Calculated properties

1. tetragonal Sn2InAgSe2S4 [I41/amd], (112) face: DFT-r2SCAN surface energy per unit area 0.3 J/m²
2. Ti6Ru8Sb3 [P3m1]: DFT-r2SCAN magnetic moment per atom 0.0 μB per atom